{"formula": "BaSrIrZn6", "sg": "P3m1", "xc": "DFT (r2SCAN)", "bulk elastic modulus [GPa]": 37}